Calculated properties

* tetragonal PdPt₄Ag [P4/mmm]: r2SCAN + SOC μ_orb of Pd (spins ∥ c) 0.007 μ_B
* orthorhombic YNbPd₂Sn₂ [Pmn2₁]: HSE06 + SOC thermoelectric power of the undoped crystal parallel to the b axis at 900 K 36 μV/K
* Cd2Sn2Sb3As [C2]: r2SCAN+rVV10 Cd RMS displacement per axis at 0 K 0.048 Å, Sn RMS displacement per axis at 0 K 0.041 Å, Sb RMS displacement per axis at 0 K 0.042 Å, As RMS displacement per axis at 0 K 0.045 Å
* monoclinic Hf₄Fe₂In₅ [P2/m]: r2SCAN + SOC Fe orbital magnetic moment (spin quantization axis along b) 0.038 μ_B, mL(Fe) with the spin axis along [1 0 −0.39] 0.052 μ_B
* InGa2Sb3 [Cc], interstitial H: DD-RSH-CAM transition level (1-/1+) above Ev 0.47 eV, transition level (1-/1+) below Ec 0.27 eV
* cubic Sc₆Al₂N [Fm-3m]: DFT-r2SCAN lattice vibrational entropy at 50 K 11.7 J/(mol K), lattice vibrational entropy at 100 K 59.4 J/(mol K), lattice vibrational entropy at 200 K 162.0 J/(mol K), lattice vibrational entropy at 298 K 237.6 J/(mol K), lattice vibrational entropy at 600 K 386.1 J/(mol K), lattice vibrational entropy at 1000 K 498.6 J/(mol K)
* monoclinic BaPd(PO₄)₂ [C2/m]: DFT-r2SCAN RMS atomic displacement (P, a axis, 298 K) 0.069 Å, rms displacement of P along the b axis at 298 K 0.065 Å, u_rms,∥c(P, 298 K) 0.070 Å, RMS atomic displacement (O, a axis, 298 K) 0.101 Å, rms displacement of O along the b axis at 298 K 0.102 Å, u_rms,∥c(O, 298 K) 0.092 Å
* monoclinic Sr₈Mg₂Au [C2/m]: DFT-r2SCAN zz component of the Mg electric-field-gradient tensor in its principal axis system -0.45 ×10²¹ V/m², quadrupole asymmetry parameter for magnesium 0.15, absolute value of the nuclear quadrupole coupling constant of magnesium 2.15 MHz, highest NQR transition frequency for Mg 0.642 MHz, zz component of the Au electric-field-gradient tensor in its principal axis system -17.7 ×10²¹ V/m², quadrupole asymmetry parameter for gold 0.70
* rhombohedral SrAl₂Sb₂O₇ [R32]: DFT-r2SCAN Sr RMS displacement per axis at 298 K 0.098 Å, Al RMS displacement per axis at 298 K 0.087 Å, Sb RMS displacement per axis at 298 K 0.090 Å, O RMS displacement per axis at 298 K 0.111 Å
* tetragonal Na₂SrV₄O₁₂ [P4/nbm], 300 K: DFT-r2SCAN anharmonic phonon line width in % of frequency (heat-capacity-weighted average) 3.3
* monoclinic Ag₂PF₆ [C2/c]: DFT-r2SCAN hyperbolic bandwidth 1.91 eV
* orthorhombic perovskite BaPbO₃, holes: HSE06 + SOC S (600 K, doping 1e+18 cm⁻³) 258 μV/K, S (600 K, doping 1e+19 cm⁻³) 497 μV/K, S (600 K, doping 1e+20 cm⁻³) 312 μV/K, S (600 K, doping 1e+21 cm⁻³) 127 μV/K
* orthorhombic V₂WFe [Pmma]: r2SCAN + SOC μ_orb of W (spins ∥ c) -0.014 μ_B, μ_orb of Fe (spins ∥ c) 0.054 μ_B, orbital magnetic moment of tungsten with spins along the a axis -0.012 μ_B
* monoclinic LaTaO4 [P21/c], W on Ta's site: r2SCAN with HSE06 band edges zero-phonon line for hole capture in charge state 0 3.97 eV, Franck–Condon relaxation energy on hole trapping by the 0 charge state 0.94 eV, ⟨ħω⟩ (h⁺ capture, initial q = 0) 85 meV, Huang–Rhys factor (lower bound) for hole capture in the 0 charge state 11.0, crossing-point barrier for nonradiative multiphonon hole capture by the center in charge state 0 2.44 eV, photoluminescence peak energy for radiative recombination of a valence-band hole with the defect in charge state 0 3.03 eV
* cubic ordered Ba₀.₂₅Sr₀.₇₅F₂ [Pm-3m], vanadium atom occupying a strontium lattice site: r2SCAN with HSE06 band edges acceptor ionization energy (1-/0) 7.40 eV, acceptor level (1-/0) below Ec 1.22 eV
* orthorhombic VRuIr [Cmcm]: DFT-r2SCAN quadrupole asymmetry parameter for ruthenium 0.26
* orthorhombic Si₂(CN₂)N₂ [Aea2], cobalt atom occupying a carbon lattice site: r2SCAN with HSE06 band edges acceptor ionization energy (1-/0) 3.11 eV, acceptor level (1-/0) below Ec 2.66 eV, double acceptor level (2-/1-) above Ev 3.77 eV, double acceptor level (2-/1-) below Ec 2.00 eV, triple acceptor level (3-/2-) above Ev 4.90 eV, triple acceptor level (3-/2-) below Ec 0.87 eV
* Mg3IrCu2 [P-3m1], 193Ir Mössbauer spectrum: DFT-r2SCAN ΔEQ(Ir) -0.44 mm/s, zz component of the Ir electric-field-gradient tensor in its principal axis system -2.87 ×10²¹ V/m², quadrupole asymmetry parameter for iridium 0.00
* monoclinic Sr₃IrAg [C2/m]: DFT-r2SCAN zz component of the Ir electric-field-gradient tensor in its principal axis system 4.48 ×10²¹ V/m², quadrupole asymmetry parameter for iridium 0.66, absolute value of the nuclear quadrupole coupling constant of iridium 88.4 MHz, highest NQR transition frequency for Ir 47.4 MHz
* tetragonal Sc₄OsHg₃ [P4/mmm], 189Os Mössbauer spectrum: DFT-r2SCAN osmium nuclear quadrupole coupling e²Qq 11.63 mm/s, zz component of the Os electric-field-gradient tensor in its principal axis system 16.3 ×10²¹ V/m², quadrupole asymmetry parameter for osmium 0.00
* tetragonal YRhAu₂ [I4/mmm], 197Au Mössbauer spectrum: DFT-r2SCAN ΔEQ(Au) 0.59 mm/s, zz component of the Au electric-field-gradient tensor in its principal axis system 5.52 ×10²¹ V/m², quadrupole asymmetry parameter for gold 0.00
* orthorhombic BaNiTiS₃ [Cmcm]: DFT-r2SCAN Curie temperature 31 K, spin-wave stiffness 614 meV Å², micromagnetic exchange stiffness 0.20 pJ/m
* CoPt [C2/m]: DFT-r2SCAN zz component of the Pt electric-field-gradient tensor in its principal axis system 6.88 ×10²¹ V/m², quadrupole asymmetry parameter for platinum 0.57
* tetragonal NiAuAl₄ [P4/mmm], 197Au Mössbauer spectrum: DFT-r2SCAN ΔEQ(Au) -1.76 mm/s, zz component of the Au electric-field-gradient tensor in its principal axis system -16.6 ×10²¹ V/m², quadrupole asymmetry parameter for gold 0.00